First-principles data

carbon–technetium neutral-atom pair in isolation, collision treated classically, repulsive wall only, lowest state found, as a function of relative translational energy; scalar-relativistic ωB97M-V (remark: not checked against measurements); momentum-transfer cross section (at 100 eV): 2.34 Å²; momentum-transfer cross section (at 300 eV): 1.43 Å²; momentum-transfer cross section (at 1000 eV): 0.681 Å²; momentum-transfer cross section (at 3000 eV): 0.299 Å²
carbon–copper neutral-atom pair in isolation, collision treated classically, repulsive wall only, lowest state found, as a function of relative translational energy; scalar-relativistic LDA (remark: not checked against measurements); momentum-transfer cross section (at 100 eV): 1.85 Å²; momentum-transfer cross section (at 300 eV): 1.07 Å²; momentum-transfer cross section (at 1000 eV): 0.517 Å²; momentum-transfer cross section (at 3000 eV): 0.213 Å²
lithium–carbon neutral-atom pair in isolation, collision treated classically, repulsive wall only, lowest state found, as a function of relative translational energy; scalar-relativistic r2SCAN (remark: not checked against measurements); momentum-transfer cross section (at 100 eV): 0.745 Å²; momentum-transfer cross section (at 300 eV): 0.322 Å²; momentum-transfer cross section (at 1000 eV): 0.101 Å²; momentum-transfer cross section (at 3000 eV): 0.0259 Å²
sodium–rhodium neutral-atom pair in isolation, collision treated classically, repulsive wall only, lowest state found, as a function of relative translational energy; scalar-relativistic Hartree-Fock (remark: not checked against measurements); momentum-transfer cross section (at 100 eV): 3.41 Å²; momentum-transfer cross section (at 300 eV): 2.00 Å²; momentum-transfer cross section (at 1000 eV): 0.984 Å²; momentum-transfer cross section (at 3000 eV): 0.467 Å²
indium–antimony neutral-atom pair in isolation, collision treated classically, repulsive wall only, lowest state found, as a function of relative translational energy; scalar-relativistic r2SCAN (remark: not checked against measurements); momentum-transfer cross section (at 100 eV): 5.44 Å²; momentum-transfer cross section (at 300 eV): 3.59 Å²; momentum-transfer cross section (at 1000 eV): 2.05 Å²; momentum-transfer cross section (at 3000 eV): 1.11 Å²
rhodium–tellurium neutral-atom pair in isolation, collision treated classically, repulsive wall only, lowest state found, as a function of relative translational energy; scalar-relativistic ωB97M-V (remark: not checked against measurements); momentum-transfer cross section (at 100 eV): 5.33 Å²; momentum-transfer cross section (at 300 eV): 3.50 Å²; momentum-transfer cross section (at 1000 eV): 1.96 Å²; momentum-transfer cross section (at 3000 eV): 1.07 Å²
magnesium–gallium neutral-atom pair in isolation, collision treated classically, repulsive wall only, lowest state found, as a function of relative translational energy; scalar-relativistic LDA (remark: not checked against measurements); momentum-transfer cross section (at 100 eV): 2.92 Å²; momentum-transfer cross section (at 300 eV): 1.73 Å²; momentum-transfer cross section (at 1000 eV): 0.838 Å²; momentum-transfer cross section (at 3000 eV): 0.384 Å²
manganese–zinc neutral-atom pair in isolation, collision treated classically, repulsive wall only, lowest state found, as a function of relative translational energy; scalar-relativistic PBE0 (remark: not checked against measurements); momentum-transfer cross section (at 100 eV): 3.50 Å²; momentum-transfer cross section (at 300 eV): 2.09 Å²; momentum-transfer cross section (at 1000 eV): 1.08 Å²; momentum-transfer cross section (at 3000 eV): 0.568 Å²
molybdenum–platinum neutral-atom pair in isolation, collision treated classically, repulsive wall only, lowest state found, as a function of relative translational energy; scalar-relativistic LDA (remark: not checked against measurements); momentum-transfer cross section (at 100 eV): 4.90 Å²; momentum-transfer cross section (at 300 eV): 3.33 Å²; momentum-transfer cross section (at 1000 eV): 1.99 Å²; momentum-transfer cross section (at 3000 eV): 1.12 Å²
argon–tellurium neutral-atom pair in isolation, collision treated classically, repulsive wall only, lowest state found, as a function of relative translational energy; scalar-relativistic LDA (remark: not checked against measurements); momentum-transfer cross section (at 100 eV): 4.72 Å²; momentum-transfer cross section (at 300 eV): 2.80 Å²; momentum-transfer cross section (at 1000 eV): 1.41 Å²; momentum-transfer cross section (at 3000 eV): 0.685 Å²
iodine–iridium neutral-atom pair in isolation, collision treated classically, repulsive wall only, lowest state found, as a function of relative translational energy; scalar-relativistic MP2 (remark: not checked against measurements); momentum-transfer cross section (at 100 eV): 5.73 Å²; momentum-transfer cross section (at 300 eV): 3.83 Å²; momentum-transfer cross section (at 1000 eV): 2.22 Å²; momentum-transfer cross section (at 3000 eV): 1.25 Å²
lithium–silicon neutral-atom pair in isolation, collision treated classically, repulsive wall only, lowest state found, as a function of relative translational energy; scalar-relativistic MP2 (remark: not checked against measurements); momentum-transfer cross section (at 100 eV): 1.36 Å²; momentum-transfer cross section (at 300 eV): 0.651 Å²; momentum-transfer cross section (at 1000 eV): 0.219 Å²; momentum-transfer cross section (at 3000 eV): 0.0659 Å²
ruthenium–bismuth neutral-atom pair in isolation, collision treated classically, repulsive wall only, lowest state found, as a function of relative translational energy; scalar-relativistic PBE0 (remark: not checked against measurements); momentum-transfer cross section (at 100 eV): 5.78 Å²; momentum-transfer cross section (at 300 eV): 3.76 Å²; momentum-transfer cross section (at 1000 eV): 2.15 Å²; momentum-transfer cross section (at 3000 eV): 1.21 Å²
nitrogen–oxygen neutral-atom pair in isolation, collision treated classically, repulsive wall only, lowest state found, as a function of relative translational energy; scalar-relativistic LDA (remark: not checked against measurements); momentum-transfer cross section (at 100 eV): 1.12 Å²; momentum-transfer cross section (at 300 eV): 0.651 Å²; momentum-transfer cross section (at 1000 eV): 0.262 Å²; momentum-transfer cross section (at 3000 eV): 0.0881 Å²
an isolated pair of neutral Ni and Pd atoms, lowest electronic state found, classical scattering by the repulsive part of the potential, by centre-of-mass energy; scalar-relativistic CCSD(T) (remark: not checked against measurements); momentum-transfer cross section (at 100 eV): 3.98 Å²; momentum-transfer cross section (at 300 eV): 2.52 Å²; momentum-transfer cross section (at 1000 eV): 1.40 Å²; momentum-transfer cross section (at 3000 eV): 0.769 Å²
neon–calcium neutral-atom pair in isolation, collision treated classically, repulsive wall only, lowest state found, as a function of relative translational energy; scalar-relativistic ωB97M-V (remark: not checked against measurements); momentum-transfer cross section (at 100 eV): 2.62 Å²; momentum-transfer cross section (at 300 eV): 1.39 Å²; momentum-transfer cross section (at 1000 eV): 0.652 Å²; momentum-transfer cross section (at 3000 eV): 0.265 Å²
neon–zirconium neutral-atom pair in isolation, collision treated classically, repulsive wall only, lowest state found, as a function of relative translational energy; scalar-relativistic MP2 (remark: not checked against measurements; less sure, as one determinant describes the pair poorly); momentum-transfer cross section (at 100 eV): 3.09 Å²; momentum-transfer cross section (at 300 eV): 1.77 Å²; momentum-transfer cross section (at 1000 eV): 0.896 Å²; momentum-transfer cross section (at 3000 eV): 0.407 Å²
an isolated pair of neutral Ar and Pd atoms, lowest electronic state found, classical scattering by the repulsive part of the potential, by centre-of-mass energy; scalar-relativistic MP2 (remark: not checked against measurements); momentum-transfer cross section (at 100 eV): 3.86 Å²; momentum-transfer cross section (at 300 eV): 2.40 Å²; momentum-transfer cross section (at 1000 eV): 1.31 Å²; momentum-transfer cross section (at 3000 eV): 0.639 Å²
silicon–lutetium neutral-atom pair in isolation, collision treated classically, repulsive wall only, lowest state found, as a function of relative translational energy; scalar-relativistic r2SCAN (remark: not checked against measurements); momentum-transfer cross section (at 100 eV): 3.91 Å²; momentum-transfer cross section (at 300 eV): 2.38 Å²; momentum-transfer cross section (at 1000 eV): 1.22 Å²; momentum-transfer cross section (at 3000 eV): 0.619 Å²
germanium–silver neutral-atom pair in isolation, collision treated classically, repulsive wall only, lowest state found, as a function of relative translational energy; scalar-relativistic MP2 (remark: not checked against measurements); momentum-transfer cross section (at 100 eV): 4.40 Å²; momentum-transfer cross section (at 300 eV): 2.87 Å²
an isolated pair of neutral S and La atoms, lowest electronic state found, classical scattering by the repulsive part of the potential, by centre-of-mass energy; scalar-relativistic LDA (remark: not checked against measurements); momentum-transfer cross section (at 100 eV): 4.54 Å²; momentum-transfer cross section (at 300 eV): 2.73 Å²; momentum-transfer cross section (at 1000 eV): 1.34 Å²; momentum-transfer cross section (at 3000 eV): 0.653 Å²
zinc–mercury neutral-atom pair in isolation, collision treated classically, repulsive wall only, lowest state found, as a function of relative translational energy; scalar-relativistic r2SCAN (remark: not checked against measurements); momentum-transfer cross section (at 100 eV): 4.78 Å²; momentum-transfer cross section (at 300 eV): 3.06 Å²; momentum-transfer cross section (at 1000 eV): 1.71 Å²; momentum-transfer cross section (at 3000 eV): 0.956 Å²
vanadium–gallium neutral-atom pair in isolation, collision treated classically, repulsive wall only, lowest state found, as a function of relative translational energy; scalar-relativistic r2SCAN (remark: not checked against measurements); momentum-transfer cross section (at 100 eV): 3.58 Å²; momentum-transfer cross section (at 300 eV): 2.15 Å²; momentum-transfer cross section (at 1000 eV): 1.09 Å²; momentum-transfer cross section (at 3000 eV): 0.564 Å²
iron–hafnium neutral-atom pair in isolation, collision treated classically, repulsive wall only, lowest state found, as a function of relative translational energy; scalar-relativistic MP2 (remark: not checked against measurements; less sure, as one determinant describes the pair poorly; far from CCSD(T), as second order isn't enough); momentum-transfer cross section (at 100 eV): 3.72 Å²; momentum-transfer cross section (at 300 eV): 2.53 Å²